Simulation summary

r2SCAN+rVV10 predicts that wurtzite GaN with In on 4.17% of the cation sites (stress-free, one quasi-random Ga46In2N48 cell) (remark: not checked against measurements) has a static dielectric constant perpendicular to c at fixed strain of 9.69 and a static dielectric constant parallel to c at constant strain, ε∥^S of 10.70.
HSE06 on r2SCAN geometries predicts that an O atom (bonded to 4 In; to 3 In without the defect; 2.31 Å from the defect) at an O vacancy (charge +2; the missing O was bonded to 4 In; nearest metals In at 2.1 Å, In at 2.2 Å, In at 2.3 Å, In at 2.3 Å and In at 3.4 Å) in amorphous indium-zinc oxide (5:1 In:Zn) (remark: such values missed their lab check; a learned potential made the glass; includes a lasting rearrangement of the glass) has a ¹⁷O NMR quadrupolar coupling parameter C_Q of 4.57 MHz.
transition-state theory on r2SCAN+rVV10 gives the reaction Ru(tmm)(CO)3 → Ru(tmm)(CO)2* + CO* (Ru(tmm)(CO)3 = tricarbonyl(trimethylenemethane)ruthenium) at a full inhibitor layer of 3-hexyne (bound by hexyne → C6H9* + ½ H2; 3.3 per nm²) on clean molybdenum (110) surface (1.54 nm² cell, gas at 10 Pa) (remark: not checked against measurements; from a constrained structure, not a true saddle; with estimated vibrations) an Arrhenius parameter Ea for the rate constant from the adsorbed state at 250 °C of 1.66 eV, a log₁₀ of the Arrhenius prefactor for the surface reaction starting from the adsorbed state, in s⁻¹, at 250 °C of 10.8, a log k (base 10, k in s⁻¹) for the surface reaction from the adsorbed state at 250 °C of -5.1, a log kb (base 10, backward reaction, s⁻¹) at 250 °C of -5.3 and a log10 γ (γ = reaction probability per collision) at 250 °C of -18.9.
PBEsol gives rock salt Zn0.67Mg0.33O with Ge on 2.08% of the cation sites and compensating vacancies on 2.08% of the cation sites (stress-free, one quasi-random Zn30Mg16GeO48 cell) (remark: the same calculation in r2SCAN+rVV10 missed its lab check) an E − Ewz of 36.0 meV per formula unit.
HSE06 on r2SCAN+rVV10 geometries gives h-BN-like AlN with 16.7% La substitution on the cation sublattice, layers constrained to be planar (stress-free, one quasi-random Al40La8N48 cell) (remark: this method missed its lab check) a computed band gap (counting any defect levels) of 2.86 eV.
r2SCAN + transition-state theory with r2SCAN vibrations gives the Si adatom on Si/Ti-terminated FeB-type TiSi(010) (ideal cut) (remark: this method missed its lab check on pure metals' adatoms; this ideal face wouldn't be stable in equilibrium) a log10 of the defect diffusion coefficient in cm²/s at 300 °C perpendicular to [001] of -7.3.
transition-state theory on optB88-vdW//r2SCAN+rVV10 predicts that (cyclopentadienyl)tris(dimethylamido)hafnium adsorbed on a full inhibitor layer of benzenethiol (bound by PhSH → C6H5* + S* + ½ H2; 2.0 per nm²) on clean tungsten (110) surface (1.48 nm² cell) (remark: not checked against measurements; with estimated vibrations) has an Arrhenius parameter Ea of molecular desorption at 250 °C of 1.05 eV, a log10 of the rate coefficient for molecular desorption in s⁻¹ at 150 °C of 6.6, a log10 of the rate coefficient for molecular desorption in s⁻¹ at 250 °C of 9.0 and a log10 of the rate coefficient for molecular desorption in s⁻¹ at 350 °C of 10.6.
LDA gives MgO in the rock-salt structure with Ca occupying 4 of the 16 Mg sites in the cell (one quasi-random cell, stress-free, space group P1, pseudocubic axes a ≤ b ≤ c, single domain at 0 K and fixed strain) (remark: the same calculation in r2SCAN+rVV10 missed its lab check; r2SCAN+rVV10 misses the rise in permittivity seen in real (Be,Mg)O films) a mean zero-frequency dielectric permittivity ε(0) of 13.8, an a-axis static dielectric constant of 12.8, a total (electronic + ionic) dielectric constant along b of 13.5 and a total (ionic + electronic) dielectric constant in the c direction of 15.0.
r2SCAN+rVV10 predicts that GeCl4/c-TaN(100), clean surface, distorted (coverage 0.65 per nm², intact) (remark: partly dissociated, with a bond stretched by over 18%; the thin slab distorts; the surface is metastable, as it has a lower form; at best metastable, as a reacted form is lower in r2SCAN+rVV10) has a shortest bond from adsorbate Cl to surface Ta of 2.48 angstrom, a shortest bond from adsorbate Ge to surface N of 1.99 angstrom and a largest change in Ge–Cl bond distance upon adsorption of 0.535 angstrom.
r2SCAN+rVV10 predicts that H2Se adsorbed on Ru(0001)-(2×2)-O with 0.25 ML O in hcp hollows (coverage 0.99 per nm², reacted: split into SeH (on Ru) and H (on Ru), 1 Se-H bond opened) (remark: not checked against measurements; other products may be lower) has a reactive adsorption energy relative to the gas-phase molecule (negative = exothermic) of -2.10 eV.
PBE0-D3(BJ) on r2SCAN+rVV10 geometries gives the reaction Si-CH3 + HF → Si-F + CH4 of one molecule with one Si-CH3 bond in OSG (SiCOH) with two methyl groups per three Si atoms (modeled as Si27C18O45H54) (at one 1.84 Å bond picked for a low product, with the attacked Si bonded to 3 O and 1 C, and the leaving C to 3 H and 1 Si at angles of 107°, 112° and 113° to the bond) (remark: not checked against measurements; the glass is a bond-switching model) an energy of the unreacted molecule adjacent to the bond vs. the isolated molecule and guest-free glass of -0.18 eV.
r2SCAN-D4//ωB97X-D3(BJ) gives gaseous PhOMe (name: anisole) an IP_ad of 7.95 eV.
r2SCAN+rVV10 with HSE06 band edges predicts that interstitial Ti in wurtzite CdSe (space group P63mc) (with the pure elements as reservoirs) (remark: a lower state may be missing; not checked against measurements) has a defect formation energy at mid-gap of -0.19 eV and a lowest-formation-energy charge state at midgap of 2 e.
B3LYP-D4/C-PCM predicts that the first transition state in the aqueous cleavage of the Si-O bond of Si(OH)3-OH by H2F3⁻ (3 further explicit waters, etchant at 1 mol/L, associative path; at this point: Si-F forms and H transfer) has an internuclear distance of the scissile Si–O bond to the leaving group of 1.701 angstrom, a magnitude of the unstable-mode frequency of 183 cm⁻¹, a length of the forming Si–F bond of 2.198 angstrom and an angle between the forming bond and the leaving-group bond of 174 °.
HSE06 on r2SCAN geometries gives an O atom (bonded to 3 In and 1 Ga at 1.86 to 2.23 Å) in amorphous InGaZnO4 (cooled at 270 K/ps) (defect-free, quenched sample 1) (remark: such values missed their lab check; a learned potential made the glass) a ¹⁷O NMR quadrupolar coupling parameter C_Q of 1.89 MHz.
r2SCAN+rVV10 gives the reaction Cl* + H* → HCl(g) (recombinative desorption) at neighbouring atoms of two dimers in one row (Si-Cl and Si-H) on Si(001)-(2×1):H with one Ga atom immediately below the reaction site, which is itself not part of the H coverage (2.36 nm² cell) (remark: not checked against measurements) a reaction energy ΔEr to the isolated products of 2.41 eV.
r2SCAN+rVV10 gives the reaction Si (adatom) + Ga (top layer) → Si (top layer) + Ga (adatom) (an adatom's exchange into the top layer) on bare GaN(10-10) surface (1.32 nm² cell) a lower bound on ν‡ (imaginary mode, absolute value) of 95 cm⁻¹.
ωB97M-V//PBE0-D3(BJ) gives the gas-phase reaction PF3 + NH3 → PF2(NH2) + HF (remark: not checked against measurements) a ΔH(298 K) of reaction of 49.3 kJ/mol, a ΔGr at 298 K and 1 bar of 47 kJ/mol, a ΔGr at 500 K and 1 bar of 45 kJ/mol and a ΔGr at 700 K and 1 bar of 42 kJ/mol.
r2SCAN+rVV10 predicts that the reaction HF(g) → F(surface) + 1/2 H2(g) on initially bare AlN(10-10), after adsorbing 6.5 F per nm² (0.93 nm² cell) (remark: not checked against measurements; a rebuilt layer, which a real surface needn't reach) has an integral reaction energy at this coverage, averaged from zero coverage of -1.60 eV.
ωB97X-D3(BJ) gives gaseous HfF2Cl2⁻ (doublet, anion of: dichlorodifluorohafnium) a center-to-ligand Hf-F separation of 1.956 angstrom, a center-to-ligand Hf-Cl separation of 2.454 angstrom, a chlorine–hafnium–chlorine angle of 94 °, a smallest Cl–Hf–F bond angle of 94 °, a largest chlorine–hafnium–fluorine bond angle of 148 ° and a fluorine–hafnium–fluorine angle of 95 °.
r2SCAN with HSE06 band edges predicts that substitutional Ge in diamond (carbon) (in the growth that favours it most, with chemical potentials relative to the elements of 0 eV for Ge and 0.12 eV for C) (remark: not converged with the cell's size; not checked against measurements) has a charge-state 0 formation energy (EF at the VB maximum) of 6.94 eV and a defect formation energy at mid-gap of 6.94 eV.
r2SCAN-D4//ωB97X-D3(BJ) gives the gas-phase dissociative electron attachment e⁻ + tBuI → CH3CICH3 + CH3⁻ (parent molecule: tert-butyl iodide) (remark: not checked against measurements) a thermochemical reaction threshold ΔE(0 K) of 3.40 eV.
LAK + Landauer transport predicts that a symmetric Σ13(320) grain boundary in FCC Al with tilt axis [001] (remark: the same calculation in r2SCAN missed its lab check) has an area-normalized resistance of 0.423 fΩ m², an average electron reflection coefficient of 36.5 % and a Landauer conductance per unit area of 0.8630 ×10¹⁵ S/m².
ωB97M-V//ωB97X-D3(BJ) predicts that the gas-phase silylation HfCl4 + SiH2Cl2 → Hf(SiHCl2)Cl3 + HCl (remark: not checked against measurements) has a molar reaction enthalpy ΔrH at T = 298 K of 194.0 kJ/mol, a ΔGr at 1 bar and 100 °C of 194.1 kJ/mol, a ΔGr at 1 bar and 200 °C of 194.7 kJ/mol, a ΔGr at 1 bar and 300 °C of 195.2 kJ/mol and a ΔGr at 1 bar and 400 °C of 195.8 kJ/mol.
RPBE on r2SCAN+rVV10 geometries gives isolated W atom on a suspended pristine 1T-TiS2 monolayer (remark: not checked against measurements; a trap on the path costs more to leave; assumes that the spin changes freely) an energy barrier for passing through the monolayer from the landing site of 0.60 eV.
r2SCAN+rVV10//rev-vdW-DF2 predicts that the reaction Al(N(CH3)2)(C2H5)2* → Al(N(CH3)2)(C2H5)* + C2H5* on Al-terminated Al3Ti(110) (remark: this method puts whole depositions too far uphill) has a ΔE_rxn (species adsorbed separately) of -0.18 eV.
HSE06 predicts that the Si–vacancy complex (Si_N–v_N) in beta-silicon nitride (in its lowest form at each charge) (remark: the supercell may bias an open shell's anisotropy; not checked against measurements) has a change in defect formation energy at -1.5% volumetric strain under hydrostatic deformation, charge state +1, Fermi level at the VBM of 242 meV, a change in defect formation energy at +1.5% volumetric strain under hydrostatic deformation, charge state +1, Fermi level at the VBM of -253 meV, a formation energy at -2% (001) biaxial strain relative to the unstrained crystal, charge state +1, Fermi level at the valence band maximum of 746 meV, a formation energy at +2% (001) biaxial strain relative to the unstrained crystal, charge state +1, Fermi level at the valence band maximum of -880 meV, a formation energy at -1% strain under [100] uniaxial stress relative to the unstrained crystal, charge state +1, energetically most favourable orientation, Fermi level at the valence band maximum of 82 meV and a formation energy at +1% strain under [100] uniaxial stress relative to the unstrained crystal, charge state +1, energetically most favourable orientation, Fermi level at the valence band maximum of -181 meV.
HSE06 predicts that an O vacancy with added N near the interface of amorphous HfO2 on amorphous InGaZn4O7 (2.7 Å into the amorphous InGaZn4O7 from interface 1) (remark: one site in one model; the glass itself may hold the carrier; includes a wider rearrangement of the stack; this method missed its lab check) has a defect level (+2/0) above EV of a-InGaZn4O7 of 1.83 eV.
r2SCAN gives polar orthorhombic (Pca21) Hf0.5Zr0.5O2 with Sc on 12.5% of the cation sites and compensating vacancies on 3.12% of the O sites (stress-free, one quasi-random Hf14Zr14Sc4O62 cell, single domain, axis 1 the long one and 3 along the polarization as counted from fluorite) (remark: not checked against measurements) an elastic tensor component C11 of 321 GPa, an elastic tensor component C22 of 390 GPa, an elastic tensor component C33 of 402 GPa, an elastic tensor component C23 of 130 GPa, an elastic tensor component C13 of 99 GPa and an elastic tensor component C12 of 131 GPa.
HSE06 predicts that interstitial N next to interstitial N in 4H-SiC (space group P63mc) (4H polytype, charge -1, spin 1/2, about C1 symmetry, nucleus: Si with 4 C at 1.85 to 1.90 Å, 2.52 Å from the atom with the most spin) (remark: this charge is never the stable one; the isotropic part lacks core polarization) has a ²⁹Si A-tensor principal component of least magnitude of -115 MHz, a ²⁹Si hyperfine parameter A2 (principal values ordered by magnitude) of -115 MHz and a ²⁹Si A-tensor eigenvalue of greatest magnitude of -150 MHz.
transition-state theory on PBEsol with r2SCAN+rVV10's prefactor gives a single Mo atom adsorbed on Cu(110) (remark: the same calculation in r2SCAN+rVV10 missed its lab check on barriers; the adatom is metastable, as it's lower once it enters or rearranges the surface; functionals disagree on its spin; the prefactor is assumed, and may be tenfold off; only a scale, as the barrier is under 3 kT) an exchange rate per path with a surface atom at 400 °C of 9.6e+10 s⁻¹.
harmonic transition-state theory on optB88-vdW//rev-vdW-DF2 gives the reaction Ta(C2H5)Cl4* + H* → TaCl4* + C2H6* on Al-terminated Al3Ta(110) (remark: the same calculation in rev-vdW-DF2 missed its lab check on barriers; a lower minimum lies just before the saddle) a log10(kf/s⁻¹) at 200 °C, per site at unit coverages of 9.2, a log10(kf/s⁻¹) at 300 °C, per site at unit coverages of 9.9 and a log10(kf/s⁻¹) at 400 °C, per site at unit coverages of 10.3.